Calculated properties

GeSiCSn in R3m, #160 / PET-OMAD-S (machine-learned potential) / formation energy per atom 0.34 eV/atom
cesium hexafluorostannate (Cs2SnF6) in P-3m1, #164 / DFT-LDA (remark: doubtful: it includes the strain energy of another functional's geometry) / formation energy per atom -2.96 eV/atom
ZrTa2C3 in P-3m1, #164 / r2SCAN meta-GGA / formation energy per atom -0.88 eV/atom
indium antimonide (InSb) in Pa-3, #205 / PET-OMat-S (machine-learned potential) / formation energy per atom -0.04 eV/atom [measured: InSb (cubic, F-43m): formation enthalpy -30.5 kJ/mol (298 K)]
Al4As3P in P-43m / GGA-PBEsol / formation energy per atom -0.46 eV/atom
PtPb4 in P4/nbm, #125 / PET-MAD-S 1.6 (machine-learned potential) / formation energy per atom -0.17 eV/atom
AlIn2GaP3As in Cm, #8 / SevenNet-0 (machine-learned potential) / formation energy per atom -0.35 eV/atom
PdZrWS6 in Cm, #8 / PBE+D3(BJ) / formation energy per atom -0.87 eV/atom